Compound; Space group; Method; Remark; Mixing enthalpy with respect to R3 Al7P4Sb3 and R3 Al7P4As3 [meV atom⁻¹]
Al7P4Sb2As; P1; HSE; doubtful: it includes the strain energy of another functional's geometry; 5.462